Computed values

rigid-ion Morse (force field) run on Cu2O (space group Pn-3m), -1.2% biaxial strain in the (111) plane finished: lowest Γ-point phonon frequency excluding acoustic modes (imaginary reported as negative) = -46.41 cm⁻¹
PET-OMAD-S+D3(BJ) (machine-learned potential) run on SrHF (space group F-43m, #216), (001) plane strained biaxially by +0.75% finished: cell volume per atom = 15.7 A^3/atom
DFT (PBEsol) run on macedonite (PbTiO3) finished: lowest Γ-point phonon frequency excluding acoustic modes (imaginary reported as negative) = 89.33 cm⁻¹, mean electronic dielectric constant ε_∞ = 7.186, mean long-wavelength refractive index = 2.681, birefringence Δn (n_e − n_o) = -0.109 [lab value: electronic permittivity = 6.25, refractive index = 2.668 (ceramic, at 633 nm)]
DFT (PBE) run on A15 V3Ge, uniaxially strained by +0.75% along [001] finished: density = 6.911 g/cm3, mean nearest-neighbour (NN) spacing = 2.441 Å, shortest Ge–neighbor distance in the first coordination shell = 2.661 Å, maximum distance from Ge to its first-shell neighbors = 2.673 Å, strain averaged over the two transverse directions = -0.284 %